Simulation summary

According to HSE06, an H atom in an interstitial position near the boundary between monoclinic HfO2(001) and amorphous SiO2 (1.6 Å into the amorphous SiO2 from interface 1, bonded to 1 O at charge +1, bonded to 1 Si at charge -1, Fermi level at the VBM of monoclinic HfO2, against H2 molecules) (remark: one site in one model; includes a wider rearrangement of the stack; not checked against measurements) has a formation energy for a defect charge of -1 of 4.55 eV. At the PBEsol ΔSCF on r²SCAN+rVV10 geometries level, a C atom (in a molecule with no bond to the surface; bonded to 2 H and 2 C; 1.3 Å below the adsorbate-free surface's top heavy atom) of intact adsorbed BuSH on amorphous SiO2 with 4.1 OH per nm² (coverage 0.69 per nm²) (remark: its lab check passed, but had no case like this; one small patch, and a learned potential made the glass; the surface is metastable, as it has a lower form) shows a C 1s core ionization energy (relative to the vacuum level of the surface with no adsorbate, calibrated using one experimental peak) of 289.86 eV. At the CCSD(T)//ωB97X-D3(BJ) level, the gas-phase formation of Rh(SiH3)(CO)2 and SiH3Cl from RhCl(CO)2 and Si2H6 by silylation (remark: not checked against measurements) shows a reaction enthalpy ΔHr (298 K) of -63.3 kJ/mol. At the r²SCAN+rVV10 level, CHF3 on Mo(110) with one threefold-hollow O per two surface Mo atoms in a (2×1) arrangement (molecular adsorption, coverage 0.89 nm⁻²) shows a shortest non-bonded adsorbate F to surface Mo distance of 3.12 Å, a largest change in C–F bond distance upon adsorption of 0.012 Å and a largest change in C–H bond distance upon adsorption of -0.002 Å. According to HISS, Cl on O's site in amorphous In-Zn oxide (In:Zn = 1:3) (at an O site originally bonded to Zn at 2.02 Å, In at 2.11 Å, In at 2.11 Å, In at 2.45 Å, Fermi level at the conduction band minimum, against ½Cl2 and ½O2) (remark: a learned potential made the glass; not checked against measurements; one site in one model) has an energy of formation for charge state +1 of 2.32 eV. At the transition-state theory on r²SCAN+rVV10 level, the reaction CoCp2 → Co(C5H5)* + C5H5* (CoCp2 = bis(cyclopentadienyl)cobalt) on Co(0001) (clean surface) (10 Pa gas pressure, 0.84 nm² cell) (remark: this method missed its lab check on sticking probabilities; from a constrained structure, not a true saddle; with estimated vibrations) shows a log10(k_rev/s⁻¹) at 250 °C of -5.6 and a log10 of the reaction probability at 250 °C of 0.0. At the HSE06 level, the Os adatom defect in free-standing monolayer MoTe2 (2H phase) (remark: the same atoms are lower as another defect; a hybrid suits the metal reservoir poorly; not checked against measurements) shows a formation enthalpy of the neutral defect relative to hcp Os of 5.41 eV. According to r2SCAN, an O atom (bonded to 1 In, 1 Ga and 1 Zn at 1.83 to 2.13 Å) in low-density a-InGaZnO4 model with ρ = 5.24 g·cm⁻³ (pristine, quenched model 3) (remark: such values missed their lab check; a learned potential made the glass) has a nuclear quadrupole coupling constant C_Q of ¹⁷O of 4.70 MHz and an EFG asymmetry parameter η of 0.28. According to r²SCAN+rVV10, the reaction Zn (adatom) + Ga (top layer) → Zn (top layer) + Ga (adatom) (an adatom's exchange into the top layer) on clean GaP (110) (1.25 nm² surface cell) (remark: not checked against measurements) has a reaction energy ΔE of 0.18 eV and a ΔEr to the product at the lowest-energy site found of -0.27 eV. At the PBE0-D3(BJ)//ωB97X-D3(BJ) level, Cl⁻ formation from gaseous SO2Cl2 by electron-induced ion-pair dissociation, leaving SO2Cl⁺ (remark: not checked against measurements) shows a minimum energy thermochemically required for the reaction at 0 K of 9.04 eV. At the optB88-vdW//rev-vdW-DF2 level, Al(CH3CH(CH2)CH3)Cl adsorbed on Al-terminated γ-TiAl(110) (remark: the same calculation in rev-vdW-DF2 missed its lab check) shows a formation energy taking Al(s), CH4(g), HCl(g) and H2(g) as the reference states of -0.16 eV. At the HISS + one-dimensional multiphonon theory with HSE06 coupling level, a Sb_Al center in α-Al2O3 (space group R-3c) (spin state with total moment 1 μB for defect charge -1 and 0 μB for defect charge -2) (remark: such values missed their lab check badly, and real capture can be far faster) shows a direct nonradiative multiphonon electron capture cross section at T = 300 K, initial charge state -1 of 2.2e-18 cm². At the r²SCAN+rVV10//rev-vdW-DF2 level, CH2NH2(ads) → CHNH2(ads) + H(ads) on TiSi(210) (Si termination, b < c < a setting) (remark: the same calculation in rev-vdW-DF2 missed its lab check) shows an energy barrier for the surface reaction from the adsorbed initial state of 0.90 eV. At the r²SCAN+rVV10 level, the reaction O-H* + AlEt3 → O-AlEt2* + C2H6 (first ligand exchange) on monoclinic HfO2(-111) with hydroxyl coverages of 2.3 OH/nm² (terminal) and 2.3 OH/nm² (bridging) (1.31 nm² surface cell) (remark: other bonds change too) shows an Al-O bond length of the newly formed bond in the product of 1.79 Å. At the CCSD(T)//ωB97X-D3(BJ) level, the GeH(NH2)2⁺ + NH2⁻ channel in the electron-impact ion-pair dissociation of gas-phase GeH(NH2)3 (remark: not checked against measurements) shows a minimum energy thermochemically required for the reaction at 0 K of 9.30 eV. According to HSE06, interstitial B in 4H-SiC (space group P63mc) (net spin 0 μB at charge +1 and 1 μB at charge 0, in a metastable form at charge +1) (remark: one charge is never the lowest (negative U); such values missed their lab check) has a PL band width W(0 K) for electron capture by the +1 state of 0.35 eV and an emission FWHM at 0 K for hole capture in charge state 0 of 0.46 eV. At the PBEsol ΔSCF on HSE06 geometries level, a C atom (bonded to 1 C at 1.65 Å and 3 Si at 1.89 to 1.94 Å; 1.1 Å from the defect's centre; 1.3 Å into the 4H-SiC from the interface at the Si face (0001) of 4H-SiC) at a regular C-C bond with added H (charge +1; 0.2 Å into the 4H-SiC from the interface at the Si face (0001) of 4H-SiC) in a stack of atomistic model 4 of SiO2 on the basal planes of 4H-SiC (remark: atoms' shifts narrowly missed their lab check; one small model of the interface; the passivant doesn't stay bonded at the defect) shows a C 1s binding energy shift with respect to the average in the interior of defect-free 4H-SiC of 1.30 eV, a C 1s binding energy shift due to initial-state effects, relative to the line averaged over the 4H-SiC interior before the defect is introduced of 1.23 eV and a screening contribution to the C 1s binding-energy shift, referenced to the average peak position inside the 4H-SiC without the defect of 0.07 eV. At the rev-vdW-DF2 level, graphene-supported Ru_2 cluster (lowest-energy structure found, unreacted with the surface) (remark: the same calculation in r2SCAN+rVV10 missed its lab check) shows a cluster binding energy per atom vs. separated adatoms on the surface (positive = bound) of 0.89 eV, an energy required to detach a single atom from the cluster onto the bare surface as an isolated adatom of 1.77 eV, an excess energy per atom relative to the bulk metal of 4.44 eV and an average energy per atom needed to remove all atoms of the cluster from the surface to vacuum as free atoms of 2.72 eV. According to RPBE + Boltzmann transport with electron-phonon scattering, body-centered tetragonal In (remark: the same calculation in r2SCAN missed its lab check on Hall coefficients for a constant mean free path; the functionals disagree on the Hall coefficient's sign) has a normal Hall coefficient at 295 K (low field along a, negative for n-type conduction) of -0.229 ×10⁻¹⁰ m³/C, a low-field ordinary RH (295 K, H ∥ c) of 0.086 ×10⁻¹⁰ m³/C, a directional mean of the ordinary Hall coefficient for ωcτ ≪ 1 at 295 K (RH < 0 for electrons) of -0.124 ×10⁻¹⁰ m³/C and a Hall mobility μH limited by electron-phonon scattering (T = 295 K, from orientationally averaged quantities) of 1.1 cm² V⁻¹ s⁻¹. At the rev-vdW-DF2 level, Rh(acac)(CO)2 adsorbed on Si-terminated MnP-type RhSi(011) (axes b < a < c) (acac: acetylacetonate) shows a maximum C-O bond length within the adsorbate of 1.34 Å and a maximum Rh-C bond length within the adsorbate of 2.05 Å. According to B2GP-PLYP-D3(BJ)//ωB97X-D3(BJ), the gas-phase dissociative ionization e⁻ + SiMeBr3 → SiBr3 + CH3⁺ + 2 e⁻ (remark: not checked against measurements) has a minimum energy thermochemically required for the reaction at 0 K of 13.52 eV. According to r²SCAN-D4//ωB97X-D3(BJ), the reaction RuO2H(g) + e⁻ → Ru(O)H⁻(g) + O(g) (remark: not checked against measurements; a ground state's spin is unsure) has a minimum energy thermochemically required for the reaction at 0 K of 4.08 eV. According to dielectric-dependent range-separated hybrid r²SCAN, Ge on Sn's site beside a vacancy of S in free-standing monolayer 1T-SnS2 has an upper limit of the stable charge-state range of 2 e and a lowest accessible stable charge state q of -2 e. According to r²SCAN+rVV10//rev-vdW-DF2, the elementary step CH3NH* → CH3N* + H* at the Si/Ti-terminated (0001) surface of Ti5Si3 (remark: not checked against measurements; run without spin, with rev-vdW-DF2's change with spin added; the program warned about an electronic state) has an energy of reaction with all species adsorbed separately of -2.00 eV.